optB88-vdW//rev-vdW-DF2 run on HN(CH3)2/Mo(111) adsorption system (remark: the same calculation in rev-vdW-DF2 missed its lab check) finished: adsorption energy (negative if bound) = -1.36 eV, formation energy (against CH4(g), NH3(g) and H2(g)) = 0.52 eV
HSE06-D3//r2SCAN+rVV10 run on F adatom on clean amorphous HfO2, coverage 0.84 per nm² (remark: not checked against measurements; one small patch, and a learned potential made the glass) finished: adsorption energy (negative if bound) = -3.15 eV, adsorption energy (against half a free F2 molecule) = -2.38 eV
rev-vdW-DF2//r2SCAN+rVV10 run on SiH3(NMe2) adsorbed on Si(100)-(2×1), with one F on each dimer atom, coverage 0.85 per nm², intact (remark: not checked against measurements; at best metastable, as a reacted form is lower in r2SCAN+rVV10) finished: adsorption energy (negative if bound) = -0.44 eV
rev-vdW-DF2//r2SCAN+rVV10 run on SiH3(NMe2) adsorbed on α-cristobalite SiO2(101) with 4.9 F per nm², coverage 0.61 per nm², intact (remark: not checked against measurements) finished: adsorption energy (negative if bound) = -0.33 eV
ωB97M-V//r2SCAN+rVV10 run on adsorbed H2Se on β-Si3N4(0001) with surface densities of 6.0 nm⁻² NH2 and 6.0 nm⁻² NH, coverage 0.67 per nm², intact (remark: not checked against measurements; at best metastable, as a reacted form is lower in r2SCAN+rVV10) finished: adsorption energy (negative if bound) = -0.30 eV
RPBE-D3//r2SCAN+rVV10 run on AlCl3 on the SrO-terminated, hydroxylated tetragonal SrTiO3(001) surface (3.3 nm⁻² OH bridging two Sr atoms, 3.3 nm⁻² lattice OH), coverage 0.83 per nm², intact (remark: not checked against measurements; the real surface's reconstruction is left out; counts from the monomer, though the vapour can be largely dimers; the surface is metastable, as it has a lower form) finished: adsorption energy (negative if bound) = -3.54 eV
r2SCAN+rVV10 run on Ti(OMe)4 adsorbed on hydroxylated α-Al2O3(0001), with 15.3 bridging OH per nm², coverage 0.73 per nm², intact (remark: not checked against measurements; counts from the monomer, though the vapour can be largely dimers) finished: adsorption energy (negative if bound) = -1.41 eV
rev-vdW-DF2//r2SCAN+rVV10 run on InMe3 adsorbed on bare rutile TiO2(110), coverage 0.87 per nm², intact (remark: not checked against measurements; depends on the slab's thickness; at best metastable, as a reacted form is lower in r2SCAN+rVV10) finished: adsorption energy (negative if bound) = -0.79 eV
ωB97M-V//r2SCAN+rVV10 run on ZnCl2 adsorbed on fluorinated bixbyite In2O3(111), with 10.1 F per nm², coverage 0.56 per nm², intact (remark: not checked against measurements; one of several forms of this termination) finished: adsorption energy (negative if bound) = -2.01 eV
HSE06-D3//r2SCAN+rVV10 run on ClF3 on OH-terminated hexagonal La2O3(0001) with 10.0 OH per square nanometre, coverage 0.83 per nm², intact (remark: not checked against measurements; one of several forms of this termination; the surface is metastable, as it has a lower form; at best metastable, as a reacted form is lower in r2SCAN+rVV10) finished: adsorption energy (negative if bound) = -1.73 eV
RPBE run on atomic N adsorbed on W(110), with half a layer of O in threefold hollows (2×1), coverage 0.88 per nm² (remark: not checked against measurements; a bond of the surface opens) finished: adsorption energy (negative if bound) = -5.96 eV, adsorption energy (against half a free N2 molecule) = -0.89 eV
rev-vdW-DF2 run on SiH3N(CH3)2 adsorbate on the NiSi(111) slab with mixed Ni–Si termination and a pre-existing adlayer of 1.7 CH2CHCH2 units per nm², 1.16 nm² cell (remark: this method missed its lab check on clean surfaces; an adsorbed state may be short-lived) finished: adsorption energy (negative if bound) = -0.92 eV
rev-vdW-DF2 run on OH adsorbed on TiN(111), with a full layer of O in the places of the next N, and H on one O in three, coverage 1.08 per nm², intact (remark: not checked against measurements; an idealized termination; at best metastable, as a reacted form is lower in r2SCAN+rVV10; a bond of the surface opens) finished: adsorption energy (negative if bound) = -3.09 eV
rev-vdW-DF2 run on Ti(N(CH3)2)4 adsorbed on Si-terminated C54-TiSi2(111) precovered with 8.8 Cl per nm², 1.82 nm² cell (remark: this method missed its lab check on clean surfaces; the surface itself rearranges; an adsorbed state may be short-lived; only a state on top of the layer, and a chemisorbed one may have been missed; may include a further rebuilding of the surface) finished: adsorption energy (negative if bound) = -0.76 eV
rev-vdW-DF2 run on Ru(C2H5)Cp(CO)2 adsorbed on Ru(0001) precovered with 3.1 C2H5 per nm², 1.59 nm² cell (remark: this method missed its lab check on clean surfaces) finished: adsorption energy (negative if bound) = -2.73 eV, change in adsorption energy from the clean surface (positive if weaker) = 0.08 eV
ωB97M-V//r2SCAN+rVV10 run on atomic Cl adsorbed on Si0.5Ge0.5(100)-(2×1), with one Cl on each dimer atom, coverage 0.82 per nm² (remark: not checked against measurements; distant slab atoms move, so it may depend on the cell's size; one random arrangement of the alloy; a bond of the surface opens) finished: adsorption energy (negative if bound) = -1.85 eV, adsorption energy (against half a free Cl2 molecule) = -0.60 eV